CNNb₂ (P6̄m2), neutral missing niobium atom (next to 6 N), 32-atom supercell, referenced to the pure elements by PET-MAD-S 1.6 (machine-learned potential) → defect formation enthalpy ΔHf 3.53 eV
Ba₄O₁₀Ru₃ (Cmce), nitrogen atom occupying an oxygen lattice site (site 1 of 4), 1-in-20 replacement by r2SCAN+D3(BJ) (remark: doubtful: it includes the strain energy of another functional's geometry) → substitutional energy 2.49 eV